{"formula": "amorphous HfO2 film surface with an areal OH density of 6.7/nm²", "case": "reaction [C7H17NO2Si]H* + Hf(NMe2)4 → [C7H17NO2Si]Hf(NMe2)3* + HNMe2 (Hf(NMe2)4 = tetrakis(dimethylamido)hafnium) at a full inhibitor layer of (3-aminopropyl)triethoxysilane (bound by APTES + H* → SiC7H18NO2* + C2H6O; 1.7 per nm²), less one molecule per cell,, A = 1.19 nm², P = 10 Pa", "xc": "transition-state theory on ωB97M-V//r2SCAN+rVV10", "remark": "not checked against measurements; one patch of a glass that a learned potential made; the reference layer relaxed to a lower form; with estimated vibrations", "lg(r_net / s⁻¹) per site, competing pathways excluded, T = 150 °C": -9.0, "lg(r_net / s⁻¹) per site, competing pathways excluded, T = 250 °C": -7.9, "lg(r_net / s⁻¹) per site, competing pathways excluded, T = 350 °C": -7.5}
{"formula": "amorphous SiO2 film surface with an areal OH density of 4.1/nm²", "case": "reaction C4H7O2* + H2O → nPrCOOH + OH* at a full inhibitor layer of butanoic acid (bound by nPrCOOH + OH* → C4H7O2* + H2O; 3.4 per nm²), A = 1.45 nm², P = 10 Pa", "xc": "transition-state theory on optB88-vdW//r2SCAN+rVV10", "remark": "r2SCAN+rVV10 missed its lab check on layers' densities and losses; a higher saddle may lie on the way; one patch of a glass that a learned potential made; the loss may only thin the layer; the slab has a lower form", "lg(r_net / s⁻¹) per site, competing pathways excluded, T = 150 °C": -4.9, "lg(r_net / s⁻¹) per site, competing pathways excluded, T = 250 °C": -3.9, "lg(r_net / s⁻¹) per site, competing pathways excluded, T = 350 °C": -3.2, "lg(r_net / s⁻¹) per site, competing pathways excluded, T = 450 °C": -2.6}
{"formula": "clean (100) surface of TiN", "case": "reaction Ru(cymene)(chd) → Ru(cymene)* + chd* (Ru(cymene)(chd) = (1,3-cyclohexadiene)(p-cymene)ruthenium) at a full inhibitor layer of aniline (bound by aniline → C6H6N* + ½ H2; 4.5 per nm²), less one molecule per cell,, A = 1.78 nm², P = 10 Pa", "xc": "transition-state theory on r2SCAN+rVV10", "remark": "not checked against measurements; a structure isn't fully relaxed; from a constrained structure, not a true saddle; its electronic state is in doubt; the final products' energy is unknown; the inhibitors move aside, over an unknown barrier; with estimated vibrations", "lg(r_net / s⁻¹) per site, competing pathways excluded, T = 150 °C": -58.9, "lg(r_net / s⁻¹) per site, competing pathways excluded, T = 250 °C": -48.1, "lg(r_net / s⁻¹) per site, competing pathways excluded, T = 350 °C": -40.8}
{"formula": "amorphous WO3 with 4.1 OH per nm² (a model of tungsten's native oxide), carrying the product of O-H* + Ru(EtCp)(NC4H4) → O-Ru(EtCp)* + pyrrole", "case": "reaction Ru(EtCp)* + H2 → RuH* + EtCpH, 1.46 nm² cell, gas at 10 Pa", "xc": "transition-state theory on r2SCAN+rVV10", "remark": "not checked against measurements; a lower path may exist; a structure isn't fully relaxed; includes a rearrangement of the surface; one patch of a glass that a learned potential made; the product can fall back, so it assumes a further step that takes 1 s; the reference surface relaxed to a lower form; with estimated vibrations", "lg(r_net / s⁻¹) per site, competing pathways excluded, T = 150 °C": -15.8, "lg(r_net / s⁻¹) per site, competing pathways excluded, T = 250 °C": -14.9, "lg(r_net / s⁻¹) per site, competing pathways excluded, T = 350 °C": -14.4, "lg(r_net / s⁻¹) per site, competing pathways excluded, T = 450 °C": -14.0}
{"formula": "bare (110) face of tungsten", "case": "reaction [C2H5O]* + MoO2Cl2 → Cl* + [C2H5O]MoO2Cl* at a full inhibitor layer of ethanol (bound by EtOH → C2H5O* + ½ H2; 6.7 per nm²), less one molecule per cell,, A = 1.48 nm², P = 10 Pa", "xc": "transition-state theory on r2SCAN+rVV10", "remark": "not checked against measurements; from a constrained structure, not a true saddle; other bonds change too; the adsorbed precursor is ionized, so this holds only at about one per cell; the reference layer relaxed to a lower form; the top may be a constrained point on the way into the layer; with estimated vibrations", "lg(r_net / s⁻¹) per site, competing pathways excluded, T = 250 °C": 4.2, "lg(r_net / s⁻¹) per site, competing pathways excluded, T = 400 °C": 3.6, "lg(r_net / s⁻¹) per site, competing pathways excluded, T = 550 °C": 3.0}
{"formula": "bare W-terminated (0001) WC", "case": "reaction HfCp(NMe2)3 → Hf(C5H5)(NMe2)2* + NMe2* (HfCp(NMe2)3 = (cyclopentadienyl)tris(dimethylamido)hafnium), A = 0.88 nm², P = 10 Pa", "xc": "transition-state theory on r2SCAN+rVV10", "remark": "this method missed its lab check on sticking probabilities; crowded by its periodic images; the product can fall back, so it assumes a further step that takes 1 s; with estimated vibrations", "lg(r_net / s⁻¹) per site, competing pathways excluded, T = 150 °C": -7.2, "lg(r_net / s⁻¹) per site, competing pathways excluded, T = 250 °C": -5.9, "lg(r_net / s⁻¹) per site, competing pathways excluded, T = 350 °C": -5.1, "lg(r_net / s⁻¹) per site, competing pathways excluded, T = 450 °C": -4.5}
{"formula": "model of the native oxide film on cobalt, wurtzite CoO(0001) with bridging OH at a surface density of 5.7 nm⁻²", "case": "reaction O-H* + MoO2Cl2 → O-MoO2Cl* + HCl at a full inhibitor layer of butylphosphonic acid (bound by BuPO3H2 → PC4H10O3* + H*; 2.8 per nm²), A = 1.40 nm², P = 10 Pa", "xc": "transition-state theory on rev-vdW-DF2//r2SCAN+rVV10", "remark": "not checked against measurements; an unconfirmed saddle; its electronic state is in doubt; other bonds change too; this method nearly closes the oxide's gap; with estimated vibrations", "lg(r_net / s⁻¹) per site, competing pathways excluded, T = 250 °C": -0.3, "lg(r_net / s⁻¹) per site, competing pathways excluded, T = 400 °C": -0.6, "lg(r_net / s⁻¹) per site, competing pathways excluded, T = 550 °C": -0.8}
{"formula": "amorphous Ta2O5 film surface with an areal OH density of 4.7/nm²", "case": "reaction C2H5O* + H2 → EtOH + H* at a full inhibitor layer of ethanol (bound by EtOH + OH* → C2H5O* + H2O; 4.7 per nm²), A = 1.27 nm², P = 10 Pa", "xc": "transition-state theory on ωB97M-V//r2SCAN+rVV10", "remark": "r2SCAN+rVV10 missed its lab check on layers' densities and losses; a higher saddle may lie on the way; an unconfirmed saddle; one patch of a glass that a learned potential made; the loss may only thin the layer; the slab has a lower form; with estimated vibrations", "lg(r_net / s⁻¹) per site, competing pathways excluded, T = 150 °C": -16.7, "lg(r_net / s⁻¹) per site, competing pathways excluded, T = 250 °C": -12.1, "lg(r_net / s⁻¹) per site, competing pathways excluded, T = 350 °C": -9.2, "lg(r_net / s⁻¹) per site, competing pathways excluded, T = 450 °C": -7.3}
{"formula": "bare (111) face of copper", "case": "reaction Ru(PhEt)(Et-chd) → Ru(PhEt)* + Et-chd* (Ru(PhEt)(Et-chd) = (1-ethyl-1,4-cyclohexadiene)(ethylbenzene)ruthenium) at a full inhibitor layer of pyridine (bound by pyridine → C5H4N* + ½ H2; 4.7 per nm²), A = 1.48 nm², P = 10 Pa", "xc": "transition-state theory on optB88-vdW//r2SCAN+rVV10", "remark": "not checked against measurements; a surface atom is drawn up, over an unknown barrier; from a constrained structure, not a true saddle; its electronic state is in doubt; the final products' energy is unknown; with estimated vibrations", "lg(r_net / s⁻¹) per site, competing pathways excluded, T = 150 °C": -33.1, "lg(r_net / s⁻¹) per site, competing pathways excluded, T = 250 °C": -26.7, "lg(r_net / s⁻¹) per site, competing pathways excluded, T = 350 °C": -22.3}
{"formula": "amorphous TiO2 film surface with an areal OH density of 4.1/nm²", "case": "reaction Ru(acac)2(CO)2 → Ru(acac)(CO)2* + acac* (Ru(acac)2(CO)2 = bis(acetylacetonato)dicarbonylruthenium), A = 1.46 nm², P = 10 Pa", "xc": "transition-state theory on HSE06-D3(BJ)//r2SCAN+rVV10", "remark": "r2SCAN+rVV10 missed its lab check on sticking probabilities; a lower, reacted state exists; one patch of a glass that a learned potential made; the product can fall back, so it assumes a further step that takes 1 s; the saddle may be that of another motion", "lg(r_net / s⁻¹) per site, competing pathways excluded, T = 150 °C": -5.0, "lg(r_net / s⁻¹) per site, competing pathways excluded, T = 250 °C": -7.1, "lg(r_net / s⁻¹) per site, competing pathways excluded, T = 350 °C": -8.8, "lg(r_net / s⁻¹) per site, competing pathways excluded, T = 450 °C": -10.0}
{"formula": "amorphous RuO2 film on Ru(0001) bearing 3.8 OH/nm² (model of the native oxide on Ru)", "case": "reaction C4H12NSi* + H2 → C4H13NSi + H* at a full inhibitor layer of bis(dimethylamino)dimethylsilane (bound by SiMe2(NMe2)2 + H* → SiC4H12N* + C2H7N; 1.9 per nm²), A = 1.57 nm², P = 10 Pa", "xc": "transition-state theory on optB88-vdW//r2SCAN+rVV10", "remark": "r2SCAN+rVV10 missed its lab check on layers' densities and losses; its electronic state is in doubt; one patch of a glass that a learned potential made; the loss may only thin the layer; the reference surface relaxed to a lower form; with estimated vibrations", "lg(r_net / s⁻¹) per site, competing pathways excluded, T = 150 °C": -21.9, "lg(r_net / s⁻¹) per site, competing pathways excluded, T = 250 °C": -16.2, "lg(r_net / s⁻¹) per site, competing pathways excluded, T = 350 °C": -12.8, "lg(r_net / s⁻¹) per site, competing pathways excluded, T = 450 °C": -10.4}
{"formula": "bare (110) face of molybdenum", "case": "reaction WCl5 → WCl* + Cl* + Cl* + Cl* + Cl*, A = 1.12 nm², P = 10 Pa", "xc": "transition-state theory on rev-vdW-DF2//r2SCAN+rVV10", "remark": "this method missed its lab check on sticking probabilities; an upper limit; no saddle was found", "lg(r_net / s⁻¹) per site, competing pathways excluded, T = 150 °C": 4.1, "lg(r_net / s⁻¹) per site, competing pathways excluded, T = 250 °C": 4.1, "lg(r_net / s⁻¹) per site, competing pathways excluded, T = 350 °C": 4.0, "lg(r_net / s⁻¹) per site, competing pathways excluded, T = 450 °C": 4.0}
{"formula": "bare Ru(0001)", "case": "reaction Ru(acac)3 → Ru(acac)2* + acac* (Ru(acac)3 = tris(acetylacetonato)ruthenium) at a full inhibitor layer of (dimethylamino)trimethylsilane (bound by SiMe3(NMe2) → SiC5H14N* + ½ H2; 1.9 per nm²), less one molecule per cell,, 1.57 nm² cell, gas at 10 Pa", "xc": "transition-state theory on optB88-vdW//r2SCAN+rVV10", "remark": "not checked against measurements; the product can fall back, so it assumes a further step that takes 1 s; with estimated vibrations", "lg(r_net / s⁻¹) per site, competing pathways excluded, T = 150 °C": 3.6, "lg(r_net / s⁻¹) per site, competing pathways excluded, T = 250 °C": 1.6, "lg(r_net / s⁻¹) per site, competing pathways excluded, T = 350 °C": -0.5}
{"formula": "amorphous Al2O3 with 7.2 OH per nm²", "case": "reaction MoCl5 → MoCl4* + Cl* at a full inhibitor layer of 1,2-ethanedithiol (bound by ethanedithiol + OH* → C2H5S2* + H2O; 2.7 per nm²), 1.11 nm² cell, gas at 10 Pa", "xc": "transition-state theory on HSE06-D3(BJ)//r2SCAN+rVV10", "remark": "not checked against measurements; from a constrained structure, not a true saddle; its electronic state is in doubt; one patch of a glass that a learned potential made; the product can fall back, so it assumes a further step that takes 1 s; the slab has a lower form; with estimated vibrations", "lg(r_net / s⁻¹) per site, competing pathways excluded, T = 250 °C": -10.3, "lg(r_net / s⁻¹) per site, competing pathways excluded, T = 400 °C": -11.0, "lg(r_net / s⁻¹) per site, competing pathways excluded, T = 550 °C": -11.5}
{"formula": "β-Si3N4(0001) with 6.0 OH and 6.0 NH per nm², carrying the product of O-H* + Ru(PhEt)(Et-chd) → O-Ru(PhEt)(Et-chd·H)*", "case": "reaction Ru(PhEt)(Et-chd·H)* + H2 → Ru(Et-chd·H)(H2)* + PhEt (with further changes of bonds), A = 1.50 nm², P = 10 Pa", "xc": "transition-state theory on r2SCAN+rVV10", "remark": "not checked against measurements; a lower path may exist; from a constrained structure, not a true saddle; other bonds change too; the ligand could probably leave far faster unaided; the slab has a lower form; with estimated vibrations", "lg(r_net / s⁻¹) per site, competing pathways excluded, T = 150 °C": -10.1, "lg(r_net / s⁻¹) per site, competing pathways excluded, T = 250 °C": -7.6, "lg(r_net / s⁻¹) per site, competing pathways excluded, T = 350 °C": -5.9, "lg(r_net / s⁻¹) per site, competing pathways excluded, T = 450 °C": -4.7}
{"formula": "Si0.5Ge0.5(100) with OH on the Si end and H on the Ge end of each dimer, placed on alternate sides of the row", "case": "reaction MoOCl4 → MoOCl3* + Cl* (opening one of the surface's Si-Ge bonds), A = 1.22 nm², P = 10 Pa", "xc": "transition-state theory on rev-vdW-DF2//r2SCAN+rVV10", "remark": "this method missed its lab check on sticking probabilities; a lower path may exist; an electron probably moves on adsorption; one random arrangement of the alloy; the product can fall back, so it assumes a further step that takes 1 s; the saddle covers only part of the step; the saddle may be that of another motion; with estimated vibrations", "lg(r_net / s⁻¹) per site, competing pathways excluded, T = 150 °C": -4.3, "lg(r_net / s⁻¹) per site, competing pathways excluded, T = 250 °C": -2.6, "lg(r_net / s⁻¹) per site, competing pathways excluded, T = 350 °C": -3.1, "lg(r_net / s⁻¹) per site, competing pathways excluded, T = 450 °C": -4.5}
{"formula": "Cu2O(100) with 5.6 μ-OH/nm² (a copper native-oxide model) bearing the O-MoOF3* product of O-H* + MoOF4 → O-MoOF3* + HF", "case": "reaction MoOF3* + H2 → MoHF3(OH)*, A = 1.43 nm², P = 10 Pa", "xc": "transition-state theory on r2SCAN+rVV10", "remark": "not checked against measurements; the precursor's own reaction is doubtful; the product can fall back, so it assumes a further step that takes 1 s; with estimated vibrations", "lg(r_net / s⁻¹) per site, competing pathways excluded, T = 150 °C": -24.6, "lg(r_net / s⁻¹) per site, competing pathways excluded, T = 250 °C": -22.1, "lg(r_net / s⁻¹) per site, competing pathways excluded, T = 350 °C": -20.4, "lg(r_net / s⁻¹) per site, competing pathways excluded, T = 450 °C": -19.3}
{"formula": "OH-terminated a-MoO3 (4.1 OH/nm²) as a model for molybdenum native oxide", "case": "reaction O-H* + Ru(EtCp)2 → O-Ru(EtCp)* + EtCpH (Ru(EtCp)2 = bis(ethylcyclopentadienyl)ruthenium) at a full inhibitor layer of 3-hexyne (bound by hexyne + H* → C6H11*; 2.7 per nm²), A = 1.46 nm², P = 10 Pa", "xc": "transition-state theory on HSE06-D3(BJ)//r2SCAN+rVV10", "remark": "not checked against measurements; a higher saddle may lie on the way; a lower path may exist; from a constrained structure, not a true saddle; one patch of a glass that a learned potential made; with estimated vibrations", "lg(r_net / s⁻¹) per site, competing pathways excluded, T = 150 °C": -29.4, "lg(r_net / s⁻¹) per site, competing pathways excluded, T = 250 °C": -24.0, "lg(r_net / s⁻¹) per site, competing pathways excluded, T = 350 °C": -20.3}
{"formula": "H-passivated Si(100)-2×1 with each dimer atom bonded to one H", "case": "reaction Si-H* + Ru(tmm)(CO)3 → Si-Ru(CO)3(tmm·H)* (Ru(tmm)(CO)3 = tricarbonyl(trimethylenemethane)ruthenium), A = 1.18 nm², P = 10 Pa", "xc": "transition-state theory on rev-vdW-DF2//r2SCAN+rVV10", "remark": "this method missed its lab check on sticking probabilities; from a constrained structure, not a true saddle; with estimated vibrations", "lg(r_net / s⁻¹) per site, competing pathways excluded, T = 350 °C": -8.8, "lg(r_net / s⁻¹) per site, competing pathways excluded, T = 450 °C": -7.5}
{"formula": "hydroxylated (0001) face of hexagonal La2O3 at an areal OH density of 10.0 nm⁻²", "case": "reaction O-H* + Ru(EtCp)2 → O-Ru(EtCp)* + EtCpH (Ru(EtCp)2 = bis(ethylcyclopentadienyl)ruthenium) at a full inhibitor layer of butanethiol (bound by BuSH + OH* → C4H9S* + H2O; 5.8 per nm²), A = 1.20 nm², P = 10 Pa", "xc": "transition-state theory on HSE06-D3(BJ)//r2SCAN+rVV10", "remark": "not checked against measurements; crowded by its periodic images; from a constrained structure, not a true saddle; the final products' energy is unknown; the slab has a lower form; the surface has many forms, and lower ones may exist; with estimated vibrations", "lg(r_net / s⁻¹) per site, competing pathways excluded, T = 150 °C": -145.7, "lg(r_net / s⁻¹) per site, competing pathways excluded, T = 250 °C": -118.2, "lg(r_net / s⁻¹) per site, competing pathways excluded, T = 350 °C": -99.5}
{"formula": "hydroxylated (-111) surface of monoclinic ZrO2, with 4.5 bridging OH groups per nm²", "case": "reaction Zr(NMe2)4 → Zr(NMe2)3* + NMe2* (Zr(NMe2)4 = tetrakis(dimethylamido)zirconium) at a full inhibitor layer of aniline (bound by aniline + OH* → C6H6N* + H2O; 2.3 per nm²), less one molecule per cell,, A = 1.33 nm², P = 10 Pa", "xc": "transition-state theory on r2SCAN+rVV10", "remark": "not checked against measurements; other bonds change too; the product can fall back, so it assumes a further step that takes 1 s; with estimated vibrations", "lg(r_net / s⁻¹) per site, competing pathways excluded, T = 150 °C": 4.0, "lg(r_net / s⁻¹) per site, competing pathways excluded, T = 250 °C": 2.4, "lg(r_net / s⁻¹) per site, competing pathways excluded, T = 350 °C": -1.4}